## Na₂UTaO₆ (P4mm, #99)
r²SCAN+U results
principal component of the electric field gradient at the sodium site: -0.37 ×10²¹ V/m²
EFG asymmetry (Na): 0.69
magnitude of e²qQ/h at the Na site: 0.923 MHz
highest-frequency Na NQR line: 0.497 MHz
principal component of the electric field gradient at the tantalum site: 21.6 ×10²¹ V/m²
EFG asymmetry (Ta): 0.00